Computed values

| Formula | Case | Functional | Remark | Electric quadrupole coupling constant C_Q of the O-17 nucleus [MHz] |
|---|---|---|---|---|
| amorphous In-Zn mixed oxide with a molar In-to-Zn ratio of 2:1 | O atom (bonded to 2 In and 2 Zn at 1.95 to 2.29 Å), pristine, quenched model 4 | HSE06 on r2SCAN geometries | such values missed their lab check; a learned potential made the glass | 1.51 |